Computed values

At the DFT-PBEsol level, Sc4SiO8 (C2/m) shows a volume per atom of 11.3 A^3/atom.
At the DFT-PBEsol level, HfNb2AlC2 (P63/mmc) shows a N(E) within ~0.4 eV of EF of 0.299 states/eV per atom.
At the SevenNet-l3i5 (machine-learned potential) level, EuCuSH (P4/nmm) shows a formation energy of -0.84 eV atom⁻¹.
According to DFT-r2SCAN, CuPtCo2O4 (P2/m) has a cell parameter a of 4.889 Å, a lattice constant b of 2.806 Å, a lattice parameter c of 6.077 Å, a ρ of 9.111 g/cm3, a mean NN distance of 1.905 Å and a β angle of the conventional unit cell of 105.7 degrees.